Simulation summary

When hexagonal Ta2CP [P63/mmc] is calculated with r2SCAN, the magnetization M is 0.00 μ_B/atom. When InAl2N3 [Cmc21] is calculated with r2SCAN, the magnetization M is 0.00 μ_B/atom. We ran r2SCAN on tetragonal CoRhZnTe [P-4m2] and found that its magnetization M is 0.00 μ_B/atom. When CuHgSiPS2 [C2221] is calculated with HSE06, the magnetization M is 0.00 μ_B/atom. When orthorhombic Sc2SbSe [Pnma] is calculated with r2SCAN, the magnetization M is 0.00 μ_B/atom. When monoclinic Mg2Sn2As3P [C2] is calculated with r2SCAN+rVV10, the magnetization M is 0.00 μ_B/atom. We ran r2SCAN+rVV10 on cubic In32BiP31 [P-43m] and found that its magnetization M is 0.00 μ_B/atom. We ran vdW-DF3-opt2 on monoclinic PbSnS2 [Pm] and found that its magnetization M is 0.00 μ_B/atom. We ran r2SCAN on tetragonal TaSiTe [P4/nmm] and found that its magnetization M is 0.00 μ_B/atom. When In2GaAl14Sb17 [Cm] is calculated with r2SCAN+rVV10, the magnetization M is 0.00 μ_B/atom. We ran r2SCAN on orthorhombic Ni8Al15SiO32 [Cmm2] (remark: the magnetic order is undecided) and found that its magnetization M is 0.12 μ_B/atom. We ran r2SCAN+rVV10 on orthorhombic Na3InSb2 [Ibam] and found that its magnetization M is 0.00 μ_B/atom.